Computed values

According to r²SCAN with HSE06 band edges, an interstitial Ti atom (Ti_i) in orthorhombic ordered Hf0.5Zr0.5O2 (space group Cmmm) (with the pure elements as reservoirs) (remark: a lower state may be missing; an unsure finite-size correction; not checked against measurements) has a formation energy with Fermi level in mid gap of -2.51 eV and a most stable charge with Fermi level in mid gap of 4 e.